We ran HSE12 on the (11-20) surface of TiPd4Al3 (space group R-3m) (6.5 Å film) and found that its DOS near E_F (about ±0.2 eV) is 0.345 states/eV per atom. We ran DFT-r2SCAN on the (110) surface of Mg4ZnSn3 (space group P4/mmm) (9.1 Å film) (remark: doubtful) and found that its DOS near E_F (about ±0.2 eV) is 0.246 states/eV per atom. When PtPd8(001) surface (space group I4/mmm) (5.8 Å slab) is calculated with DFT-r2SCAN (remark: doubtful), the DOS near E_F (about ±0.2 eV) is 2.194 states/eV per atom. When Zr2Sb (space group I4/mmm) is calculated with DFT (LDA), the DOS near E_F (about ±0.2 eV) is 0.743 states/eV per atom. We ran DFT-PBEsol on MoRu2(0001) surface (space group P6_3/mmc) (6.5 Å slab) and found that its DOS near E_F (about ±0.2 eV) is 1.528 states/eV per atom. When orthorhombic Pt3Si(100) surface (13.8 Å slab) is calculated with DFT-PBEsol, the DOS near E_F (about ±0.2 eV) is 0.391 states/eV per atom. When Zr4ZnGaC2(11-20) surface (space group P-6m2) (4.9 Å slab) is calculated with DFT-r2SCAN, the DOS near E_F (about ±0.2 eV) is 0.837 states/eV per atom. We ran r²SCAN+D3(BJ) on LaBr2 (space group R3m) and found that its DOS near E_F (about ±0.2 eV) is 1.460 states/eV per atom and its ⟨v_F⟩ is 1.121 10⁵ m/s. When NbTi2C3 (space group P-3m1) is calculated with r²SCAN+SOC, the DOS near E_F (about ±0.2 eV) is 0.261 states/eV per atom. We ran DFT (LDA) on VCr2(010) surface (space group Cmcm) (12.2 Å slab) and found that its DOS near E_F (about ±0.2 eV) is 0.806 states/eV per atom. When SrRu2Ge2(100) surface (space group I4/mmm) (4.3 Å slab) is calculated with DFT-PBEsol, the DOS near E_F (about ±0.2 eV) is 1.052 states/eV per atom. When NbTe3 (space group Cmcm) is calculated with DFT-r2SCAN, the DOS near E_F (about ±0.2 eV) is 0.410 states/eV per atom. We ran DFT (LDA) on a (110)-cut slab of Ta2WCu (thickness of about 9 Å, with substitution of the outermost Cu by Rh) and found that its DOS near E_F (about ±0.2 eV) is 0.773 states/eV per atom. When Y7Pd2Se2(010) surface (space group Imm2) (22.7 Å slab) is calculated with DFT-r2SCAN, the DOS near E_F (about ±0.2 eV) is 0.917 states/eV per atom. We ran DFT-PBEsol on Sc4RuZnGa2(10-10) surface (space group R-3m) (6.7 Å slab) and found that its DOS near E_F (about ±0.2 eV) is 0.723 states/eV per atom. When ScAgAs2 (space group P4/nmm) is calculated with DFT-PBEsol, the DOS near E_F (about ±0.2 eV) is 0.329 states/eV per atom. We ran DFT-HSE06 on the (100) surface of Mg2YGa4 (space group C2/c) (8.1 Å film) and found that its DOS near E_F (about ±0.2 eV) is 0.458 states/eV per atom. We ran DFT-HSE06 on Sc6Sn2Si(10-10) surface (space group P-62m) (13.3 Å slab) and found that its DOS near E_F (about ±0.2 eV) is 0.941 states/eV per atom. We ran MS1 on TiV3(110) surface (space group Cmcm) (9.9 Å slab) and found that its DOS near E_F (about ±0.2 eV) is 1.387 states/eV per atom. We ran DFT-r2SCAN on K2IrCl2Br4(110) surface (space group C2/m) (11.5 Å slab) (remark: doubtful) and found that its DOS near E_F (about ±0.2 eV) is 0.382 states/eV per atom. We ran DFT-r2SCAN on the (010) surface of ScSbTe (space group Pnma) (8.1 Å film) and found that its DOS near E_F (about ±0.2 eV) is 0.152 states/eV per atom. When Ta8W(100) surface (space group I4/mmm) (4.9 Å slab) is calculated with DFT-HSE06, the DOS near E_F (about ±0.2 eV) is 0.487 states/eV per atom. When Ti5Sb(010) surface (space group Cmmm) (13.0 Å slab) is calculated with DFT-r2SCAN, the DOS near E_F (about ±0.2 eV) is 1.426 states/eV per atom. When a (0001)-cut slab of VSn2 (thickness of about 7 Å, with substitution of the outermost Sn by Ge) is calculated with DFT-HSE06 (remark: doubtful: the run may have ended in a false, metastable or unconverged electronic or spin state), the DOS near E_F (about ±0.2 eV) is 0.384 states/eV per atom, the spin polarization ratio near the Fermi energy is -22.44 % and the largest local magnetic moment (spin contribution) is 2.749 μB.